Calculated properties

WIn₆O₁₂ [No. 148] by the Wannier-Mott model (on r²SCAN's masses and permittivity) => Wannier–Mott exciton Rydberg energy Ry* 0.145 eV, exciton Bohr radius (Wannier-Mott model) 10.3 angstrom
MgB4 [Pnma] by the Wannier-Mott model (on r²SCAN's masses and permittivity) => Wannier–Mott exciton Rydberg energy Ry* 0.023 eV, exciton Bohr radius (Wannier-Mott model) 30.1 angstrom
strontium gallium tantalate (Sr₂GaTaO₆) [No. 87] by the Wannier-Mott model (on r²SCAN's masses and permittivity) => Wannier–Mott exciton Rydberg energy Ry* 0.612 eV, exciton Bohr radius (Wannier-Mott model) 2.8 angstrom